In2NAs in No. 115 was studied in DFT (LDA), where its average volume per atom equals 20.8 Å³/atom.
YAl2Ga2N5 in No. 160 (in the unit cell of ScAl2Ga2N5) was studied in DFT (PBEsol), where its frequency of the lowest Γ-point optical mode (negative values denote imaginary frequencies) equals -31.21 1/cm, its direction-averaged optical dielectric constant equals 6.098, its long-wavelength index of refraction (isotropic average) equals 2.469 and its Δn (ne − no) equals -0.162.
Within DFT (r2SCAN), SrMgSeTe in R3m is found to have a hole conductivity effective mass (directional harmonic mean) of 0.466 m_0.
LaSn2Ge2 in No. 164 was studied in DFT (LDA), where its electronic DOS in a window of about ±0.2 eV centered on the Fermi energy equals 0.608 states/eV per atom.
Within rev-vdW-DF2, ordered Ag2CdIn0.5Ga0.5 in No. 65 is found to have an electronic DOS in a window of about ±0.2 eV centered on the Fermi energy of 0.272 states/eV per atom.
Within DFT (r2SCAN), In5Zn in No. 65 is found to have an electronic DOS in a window of about ±0.2 eV centered on the Fermi energy of 0.439 states/eV per atom, an orientationally averaged unscreened plasma frequency of 10.31 eV and a ρ × λ (directional average) of 7.074 10⁻¹⁶ Ω m².
Within N12, CdZn3Se2Te2 in R3m (+2.25% uniaxial strain along [11-20]) is found to have a strain energy of 2.087 meV atom⁻¹ and an applied uniaxial stress (σ > 0 for tension) of 1.227 GPa.
YHfPt4Si2 in P-6m2 was studied in hybrid DFT (HSE06), where its electronic DOS in a window of about ±0.2 eV centered on the Fermi energy equals 0.131 states/eV per atom.
CaYIrRh3 in No. 160 (shear strain of +3.6% between the [0001] and [1-100] directions) was studied in DFT (PBEsol), where its frequency of the lowest Γ-point optical mode (negative values denote imaginary frequencies) equals 84.85 1/cm.
Within DFT (r2SCAN), BaFeRhP2 in I-4m2 is found to have a density of 6.289 g cm⁻³, an average nearest-neighbor distance of 2.489 angstrom, a cell length a of 3.875 angstrom, a lattice constant c of 12.59 angstrom and an average nearest-neighbor distance at the 4-coordinate Fe site of 2.268 angstrom.
Within DFT (PBEsol), Au2ZnSiTe4 in No. 82 is found to have an average volume per atom of 28.6 Å³/atom.
Within PET-OMat-S (machine-learned potential), ScPtPdZn in No. 119 is found to have an arithmetic mean of the Voigt and Reuss shear moduli of 46.67 GPa, a Hill-averaged Young's modulus of 125.5 GPa, a single-crystal elastic constant C11 of 167.9 GPa, a single-crystal elastic constant C12 of 107.0 GPa, a single-crystal elastic constant C13 of 122.4 GPa and a single-crystal elastic constant C33 of 175.3 GPa.
Au2HgSiSSe3 in No. 8 was studied in DFT (r2SCAN), where its calculated band-gap energy equals 0.84 eV.
Within HSE06+D3, OsO4 in I-42m (at 2 GPa) is found to have a frequency of the lowest Γ-point optical mode (negative values denote imaginary frequencies) of 111.3 1/cm.
Ga2SbBi in No. 122 was studied in DFT (PBEsol), where its average volume per atom equals 30.1 Å³/atom.
GeSbTe3 in No. 160 was studied in optB88-vdW, where its calculated band-gap energy equals 0.00 eV.